First-principles data

platinum disulfide (PtS2) (space group R-3m), 2 GPa by HSE06+D3 -> lattice parameter a 3.491 Å, c lattice constant 17.53 Å, ρ 6.978 g/cm³, ⟨d_NN⟩ 2.361 Å, shortest Pt–X distance (X in the first shell) 2.361 Å, largest Pt–ligand distance in the first coordination shell 2.361 Å; vs measured: PtS2 (hexagonal, P-3m1) at ambient pressure: density = 7.66 g/cm³ (powder)